PBE0-D3(BJ)//ωB97X-D3(BJ) predicts that gaseous Al(OiPr)2 (name: diisopropoxoaluminium) (remark: not checked against measurements) has a VIE of 7.87 eV, an adiabatic IP (cation undergoes rearrangement) of 6.52 eV, a vertical electron affinity EA_v of 0.98 eV, an adiabatic electron affinity (AEA) of 1.47 eV and a VDE of the anion of 1.88 eV.
DD-PBE0 on HSE06 geometries predicts that a vacancy of O next to a vacancy of O in hexagonal La2O3 (P-3m1) (charge -2, spin 1, on the O site with 6 La at a mean 2.73 Å and the O site with 4 La at a mean 2.39 Å, about Cs symmetry, nucleus: La with 6 O at 2.41 to 3.05 Å, with the most spin) (remark: hardly checked against measurements for such a metal; the orbital term is left out, and may be large; the isotropic part lacks core polarization) has a ¹³⁹La isotropic hyperfine coupling constant of 160 MHz and a lanthanum-139 axial hyperfine parameter b (with A∥ = a + 2b) of 7.45 MHz.
HSE06 ΔSCF on r2SCAN+rVV10 geometries predicts that an N atom (in a molecule with no bond to the surface; bonded to 2 C and Zr; accepting an H bond from O; one of 4 alike) of intact adsorbed Zr(NEtMe)4 on amorphous SiO2 with 4.1 OH groups/nm² (adsorbed at a surface density of 0.69 × 10¹⁴ per cm²) (remark: not checked against measurements; one small patch, and a learned potential made the glass; the surface is metastable, as it has a lower form; at best metastable, as a reacted form is lower) has a N 1s core-electron binding energy shift ΔCEBE relative to N with 2 C and Zr as bonded neighbours in Zr(NEtMe)4 vapour of 0.79 eV.
r2SCAN meta-GGA gives cleavage through a sheet of interstitial C in the (0001) plane of Ru (P63/mmc) (3.95 C per nm² or 1 per 4 primitive cells of the plane, neutral cell, cut between atomic planes 2.13 Å apart, with C on the relaxed surface after cleaving) an E_vac − E_F (of the face with C) of 5.48 eV.